| Crystal | Space group | Case | Method | Remark | Result |
|---|---|---|---|---|---|
| layer of adsorbed C5H5 on a Rh(211) slab | - | 1.78 nm² cell | r2SCAN+rVV10//rev-vdW-DF2 | not checked against measurements; the slab's lower magnetic state isn't used | mean formation energy per adsorbate (3.9 per nm², against CH4(g) and H2(g)) 4.92 eV; mean formation energy per adsorbate (4.5 per nm², against CH4(g) and H2(g)) 5.21 eV |
| Mo (110), bare | - | reaction GaMe3 → GaMe2* + Me* (GaMe3 = trimethylgallium) at a full inhibitor layer of aniline (bound by aniline → C6H6N* + ½ H2; 2.6 per nm²), 1.54 nm² cell, gas at 10 Pa | transition-state theory on r2SCAN+rVV10 | not checked against measurements; an unconfirmed saddle; the inhibitors move aside, over an unknown barrier; with estimated vibrations | log10 of the prefactor of the reaction from the adsorbed state in s⁻¹ (250 °C) 10.9; log10 of the rate constant of the reaction from the adsorbed state in s⁻¹ (250 °C) -9.3 |
| c-BN | - | antisite B on the N sublattice, in its lowest form at each charge | r2SCAN meta-GGA | the spin is unsure; not checked against measurements | lowest principal value of the elastic dipole (positive if it expands the crystal) (charge 0) 8.2 eV; middle principal value of the elastic dipole (positive if it expands the crystal) (charge 0) 9.2 eV; highest principal value of the elastic dipole (positive if it expands the crystal) (charge 0) 16.0 eV |
| initially clean W(110) after adsorption of 21.2 O atoms per nm² | - | reaction H2O(g) → O(surface) + H2(g), 0.85 nm² cell | r2SCAN+rVV10 | this method missed its lab check; a rebuilt layer, which a real surface needn't reach; this coverage is unstable against its neighbours, or a lower structure was missed | mean reaction energy (from zero up to this coverage) -1.17 eV |
| one Li atom on free-standing monolayer 1H-MoTe2 with two Te vacancies, one in each face and as close as they can be | - | at the transition state for passing through | r2SCAN+rVV10 | - | distance from the sheet's mid-plane 1.87 Å; Bader charge of Li 0.89 e; Hirshfeld moment of Li 0.03 μB; net spin moment 1 μB; shortest Li-Mo distance 2.96 Å; deformation energy of the sheet 2.31 eV |
| GaN(0001), with three Cl for every four top Ga atoms | - | etch step *GaCl + *N + HF(g) + H2O(g) → *GaCl-F + *N-H + H2O(g) (HF splitting its H-F bond over GaCl and N, with H2O as the proton's relay), at a site where one N atom starts bonded to Ga at 1.93, Ga at 1.94, Ga at 1.95, Ga at 1.98 Å, 1.05 nm² cell | r2SCAN+rVV10 | not checked against measurements; a higher saddle may lie on the way; other bonds change too; the polar slab has an unscreened field; the product isn't quite the equation's; the saddle covers only a later part of the step; the saddle covers only part of the step | reverse barrier (from the adsorbed products) 0.90 eV |
| gas-phase dissociative electron attachment e⁻ + Ir(thd) → Ir⁻ + thd | - | thd: 2,2,6,6-tetramethyl-3,5-heptanedionato | PBE0-D3(BJ)//ωB97X-D3(BJ) | not checked against measurements | thermochemical threshold energy at 0 K 1.84 eV |
| one K atom on free-standing pristine monolayer 1T-ZrS2 | - | where it lands, in a periodic sheet of 48 atoms | HSE06+rVV10 on r2SCAN+rVV10 geometries | the spin state depends on the k-mesh | highest filled level relative to the vacuum (on the atom's side) -4.20 eV; lowest empty level relative to the vacuum (on the atom's side) -3.96 eV |
| H2 adsorbate on the Si termination of HfSi(210) (axis convention b < c < a) | - | - | optB88-vdW//rev-vdW-DF2 | the same calculation in rev-vdW-DF2 missed its lab check on binding energies | harmonic free energy of adsorption at 10 Pa (200 °C) 0.61 eV; harmonic free energy of adsorption at 10 Pa (300 °C) 0.80 eV; harmonic free energy of adsorption at 10 Pa (400 °C) 0.98 eV |
| (111) surface of iridium with 25% of its fcc hollows occupied by oxygen in a 2×2 superstructure | - | surface Ir atom (bonded to O and 9 Ir, and to C and Co of the adsorbate; 1.1 Å below the adsorbate-free surface's top heavy atom) beside reacted CoCp(CO)2 (split into C6H5CoO (on Ir) and CO (on Ir)), coverage 0.98 per nm² | r2SCAN ΔSCF on r2SCAN+rVV10 geometries | its lab check passed, but had no case like this; other products may be lower | core-level Ir 4f7/2 binding energy (from the Fermi level, calibrated to one measured line) 60.96 eV; core-level Ir 4f7/2 binding-energy shift (relative to the substrate's own line) 0.16 eV; initial-state part of the Ir 4f7/2 shift (relative to the substrate's own line) 0.04 eV; final-state (screening) part of the Ir 4f7/2 shift (relative to the substrate's own line) 0.12 eV |
| first transition state in the aqueous cleavage of the Ge-O bond of GeH2(SiH3)-OH (a cluster model of SiGe) by OH⁻ | - | 3 further explicit waters, etchant at 1 mol/L, associative path; at this point: Ge-O forms and H transfer | ωB97M-V/SMD//B3LYP-D4 | - | Ge-O Wiberg bond order (bond to the leaving group) 0.58; intrinsic atomic orbital charge on the central Ge 0.63 e; intrinsic atomic orbital charge on the leaving O -0.91 e; Ge-O Wiberg bond order (forming bond) 0.21 |
| MoO2(NH2)2⁺ → NH2⁺ + MoO2(NH2) (gas phase) | - | - | ωB97M-V//ωB97X-D3(BJ) | not checked against measurements | dissociation energy at 0 K 5.25 eV |
| Cl-terminated Si(100)-(2×1) (one Cl per dimer atom) | - | etch step (*Si)2(*SiCl)SiCl + NH3(g) → (*Si)2(*SiCl)Si(NH2) + HCl(g) (NH3 replacing Cl), 1.18 nm² cell | r2SCAN+rVV10 | this method missed its lab check on barriers; a higher saddle may lie on the way; the saddle covers only a later part of the step | activation barrier (from the start of the path) 0.57 eV; transition-state energy (relative to the separated reactants) 0.38 eV; overall barrier (largest rise from any state to a later one, desorption included) 0.58 eV |
| aluminum interstitial in amorphous MgSiO3 | - | charge 0, mean over cells | PBEsol on r2SCAN geometries | not checked against measurements; a learned potential made the glass; charge or spin leaves the guest in some cells; may be too low, as a lower state was found | barrier to migrate 10 Å from its lowest site 3.40 eV |
| amorphous Ga-Zn oxide (Ga:Zn = 1:1) | - | H atom (neighbours Zn at 2.05 Å (which has 3 O); nearest O at 2.64 and 2.89 Å; H at 0.764 Å) at an O vacancy holding two H (charge +1; as H2; the missing O was bonded to 2 Ga and 2 Zn; nearest metals Ga at 1.9 Å, Zn at 2.4 Å, Zn at 3.0 Å, Zn at 3.0 Å and Ga at 3.1 Å) | LAK on r2SCAN geometries | a learned potential made the glass; this form is never the stable one in HSE06 | net s spin on the atom (in its PAW sphere) -0.003 electrons |
| single O2 molecule in an interstitial position in amorphous InGaZnO4 cooled from the melt at 270 K/ps | - | at a site beside a void where it rests at charge 0 as a triplet O2 molecule, with O bonded to no metal, and O bonded to In at 2.59 Å, Fermi level at the conduction band minimum, against O2 gas | r2SCAN meta-GGA | a learned potential made the glass; not checked against measurements, and a related check on crystals missed; without dispersion; one site in one model; in a larger cell the conduction band may take its electrons | formation energy (charge -2) -0.64 eV |
| Si(111)/SiO2 system | - | Si dangling bond (backed by three Si, a centre of the Pb family) near the interface, 0.8 Å into the Si from interface 2 | HISS | one site in one model; the same calculation in HSE06 failed its lab check | transition level above valence band of Si (+1/0) 0.19 eV; transition level above valence band of Si (0/-1) 1.30 eV |
| Ta in place of Li at the 180° domain wall on (11-20) in R3c LiNbO3 | - | the Y wall, charge +4, defect at (0.25, 0.25, 0.25) of the non-polar parent's rhombohedral cell, one defect per 82 Å² of wall | r2SCAN+rVV10 | not checked against measurements; uncorrected for its images' field, which can attract the wall | size of its energy difference between the two domains 0.001 eV |
| α-quartz SiO2 | #154 | vacancy–H defect pair (V_Si–H_i), charge 0, spin 1/2, about C1 symmetry, nucleus: O with 1 O at 1.33 Å and 1 Si at 1.71 Å, part of the defect, 1.33 Å from the atom with the most spin | HSE06 hybrid DFT | - | isotropic ¹⁷O hyperfine coupling a -25.5 MHz; axial ¹⁷O hyperfine coupling b (A∥ = a + 2b) -49.2 MHz; quadrupole coupling eQVzz/h of ¹⁷O -12.8 MHz; field-gradient asymmetry η 0.20; net spin on the atom (in its Voronoi cell) 0.257 electrons; net s spin on the atom (in its PAW sphere) 0.004 electrons |
| gas-phase reaction Cu(acac)2 → Cu(acac)(CH3) + CH3C(O)CHCO | - | acac: acetylacetonate | transition-state theory on r2SCAN-D4//PBE0-D3(BJ) with Lindemann falloff | the same calculation in ωB97M-V missed its lab check on main-group rates; the saddle lies below the separated products; a bond opens before this saddle, over an unknown barrier | log10 of an upper bound on the rate constant in s⁻¹ (300 °C, in 100 Pa of N2) -4.2 |
| amorphous Si3N4 with surface densities of 4.3 NH2 and 4.3 NH per nm² | - | reaction N-H* + WCl5 → N-WCl4* + HCl at a full inhibitor layer of acetylacetone (enol) (bound by Hacac + NH2* → C5H7O2* + NH3; 3.4 per nm²), less one molecule per cell,, 1.16 nm² cell | optB88-vdW//r2SCAN+rVV10 | not checked against measurements; from a constrained structure, not a true saddle; its edge-sharing tetrahedra may be unusually reactive; one patch of a glass that a learned potential made; the slab has a lower form; the true top may be higher | transition-state energy (relative to the separated reactants) 0.14 eV; activation barrier (from the adsorbed state) 2.02 eV; shift of the transition-state energy by the inhibitor (inhibited less uninhibited surface, each at its best site) 1.62 eV |
| Ti(HBr)NBr3 on N/Ti-terminated TiN(100) | - | - | r2SCAN+rVV10//rev-vdW-DF2 | the same calculation in rev-vdW-DF2 missed its lab check | formation energy (against Ti(s), HBr(g), NH3(g) and H2(g)) -7.85 eV |
| 2-electron reduction of aqueous [Pt(OH)5(H2O)]⁻ to [Pt(OH)3(H2O)]⁻ with uptake of 2 H⁺ and loss of 2 H2O | - | - | r2SCAN-D4/SMD//B3LYP-D4 with 12 explicit outer waters | the method's mean absolute error on like measurements is 0.30 V | standard reduction potential vs SHE 0.57 V |
| a-Al2O3 (7.2 OH/nm²) | - | reaction O-H* + Ru(C6H6)(chd) → O-Ru(chd)(C6H6·H)* (Ru(C6H6)(chd) = (benzene)(1,3-cyclohexadiene)ruthenium), 1.11 nm² cell, gas at 10 Pa | transition-state theory on HSE06-D3(BJ)//r2SCAN+rVV10 | r2SCAN+rVV10 missed its lab check on sticking probabilities; a lower path may exist; includes a surface proton's move; one patch of a glass that a learned potential made; the slab has a lower form; with estimated vibrations | log10 of the rate constant of the reaction from the adsorbed state in s⁻¹ (250 °C) -9.8 |